cubic GaP(110)/tetragonal ZnGeP₂(110); r²SCAN+rVV10 (remark: not checked against measurements); VBO (GaP relative to ZnGeP₂): -0.13 eV; CBO (GaP relative to ZnGeP₂): 0.25 eV
tetragonal BaSrTi₂O₆(110) [perovskite (100)] with a cubic KNiF₃(100) overlayer; r²SCAN+rVV10; work of separation: 2.23 J m⁻²; shortest distance across the interface: 1.96 Å; interface dipole: 1.78 eV
tetragonal BaZrN₂(001) with a cubic TiW(100) [bcc (100)] overlayer; r²SCAN+rVV10; shortest distance across the interface: 1.98 Å; interface dipole: 3.01 eV
HfC/AlGaN₂(101̄0) stack; r²SCAN with HSE06 band edges (remark: this method failed its lab check); n-type Schottky barrier height: 1.62 eV; p-type Schottky barrier height: 2.57 eV
Mo impurity at the Ti site of the TiSi(010)/Si(110) heterointerface, areal density 0.8 × 10¹⁴ cm⁻²; r²SCAN (remark: an idealized interface; this method failed its lab check); dopant-induced shift of the electron Schottky barrier: 0.00 eV
In₃Si in contact with amorphous HfO₂; r²SCAN (remark: a learned potential made the glass; this method failed a lab check: effective work function on HfO₂); EWF: 3.964 eV
bilayer Ta₄Co₂PdSe₁₂; r²SCAN+rVV10; perpendicular interlayer spring constant per unit area (k_⊥): 65.8 GPa/nm; shear stiffness per unit area: 16.9 GPa/nm; van der Waals gap (nucleus to nucleus): 1.274 Å
Fm-3m LaSb(100) on P63mc ZnO(10-10); r²SCAN+rVV10 with HSE06 band edges (remark: this method failed a lab check: a barrier's change between two metals on one substrate); n-type Schottky barrier height: -0.03 eV; p-type Schottky barrier height: 2.56 eV